Simulation summary

Mg14GaAl (P-6m2) was studied in r2SCAN meta-GGA, where its electron occupation of the 4s subshell per gallium atom equals 1.8, its centre of gravity of the occupied Ga 4s states with respect to the Fermi energy equals -6.06 eV, its electron occupation of the 4p subshell per gallium atom equals 3.5, its centre of gravity of the occupied Ga 4p states with respect to the Fermi energy equals -2.65 eV, its electron occupation of the 3p subshell per aluminum atom equals 3.5 and its centre of gravity of the occupied Al 3p states with respect to the Fermi energy equals -2.68 eV.
Sc8TiGa2 (C2/m) was studied in r2SCAN meta-GGA, where its electron occupation of the 3d subshell per scandium atom equals 1.8, its centre of gravity of the occupied Sc 3d states with respect to the Fermi energy equals -1.04 eV, its electron occupation of the 3d subshell per titanium atom equals 2.9, its centre of gravity of the occupied Ti 3d states with respect to the Fermi energy equals -0.87 eV, its electron occupation of the 4s subshell per gallium atom equals 1.3 and its centre of gravity of the occupied Ga 4s states with respect to the Fermi energy equals -6.37 eV.
BaSrMg2 (Cm) was studied in r2SCAN meta-GGA, where its electron occupation of the 5p subshell per barium atom equals 6.0 and its centre of gravity of the occupied Ba 5p states with respect to the Fermi energy equals -14.32 eV.
Within r2SCAN meta-GGA, orthorhombic Sc2Y5La (Pbam) is found to have an electron occupation of the 3d subshell per scandium atom of 1.6 and a centre of gravity of the occupied Sc 3d states with respect to the Fermi energy of -0.77 eV.
orthorhombic In2AgSr (Cmcm) was studied in r2SCAN meta-GGA, where its electron occupation of the 4d subshell per silver atom equals 9.8, its centre of gravity of the occupied Ag 4d states with respect to the Fermi energy equals -5.16 eV, its electron occupation of the 5s subshell per indium atom equals 1.4, its centre of gravity of the occupied In 5s states with respect to the Fermi energy equals -5.48 eV, its electron occupation of the 5p subshell per indium atom equals 2.5 and its centre of gravity of the occupied In 5p states with respect to the Fermi energy equals -2.32 eV.
Ba7Mn(BO3)6 (R-3) was studied in r2SCAN+U, where its electron occupation of the 5p subshell per barium atom equals 5.9, its Ba 5p-band center vs. VBM (occupied states) equals -10.43 eV, its electron occupation of the 3d subshell per manganese atom equals 4.8, its Mn 3d-band center vs. VBM (occupied states) equals -4.19 eV, its electron occupation of the 2p subshell per boron atom equals 1.1 and its B 2p-band center vs. VBM (occupied states) equals -3.88 eV.
BaPtGe (Pnma) was studied in r2SCAN meta-GGA, where its electron occupation of the 4p subshell per germanium atom equals 3.3 and its centre of gravity of the occupied Ge 4p states with respect to the Fermi energy equals -2.47 eV.
MnAs2O6 (P-31m) was studied in r2SCAN+U, where its electron occupation of the 3d subshell per manganese atom equals 5.1, its Mn 3d-band center vs. VBM (occupied states) equals -1.90 eV, its electron occupation of the 4s subshell per arsenic atom equals 0.7, its As 4s-band center vs. VBM (occupied states) equals -10.53 eV, its electron occupation of the 4p subshell per arsenic atom equals 1.2 and its As 4p-band center vs. VBM (occupied states) equals -6.44 eV.